Simulation summary

Compound  Space group  Case  Method  Remark  Fermi contact hyperfine coupling a_iso of ¹⁷O [MHz]  ¹⁷O anisotropic HFCC A_aniso (A∥ = A_iso + 2A_aniso) [MHz]
monoclinic HfO2  P2_1/c  (Lu_Hf + Y_Hf) complex, charge -1, spin 1/2, about C1 symmetry, nucleus: O with 3 Hf at 2.05 to 2.16 Å, 2.65 Å from the atom with the most spin  r2SCAN on HSE06 geometries  this charge is never the stable one; in a test radical the isotropic part was over 25% off the all-electron value  -20.4  -17.9
α-Al2O3  R-3c  (Zr_Al + Zr_Al) complex, charge +1, spin 1/2, about D3 symmetry, nucleus: O with 2 Al at 1.86 Å and 2 Zr at 2.16 Å, 2.16 Å from the atom with the most spin, mean of 3 alike  r2SCAN on HSE06 geometries  in a test radical the isotropic part was over 25% off the all-electron value  -11.2  -5.55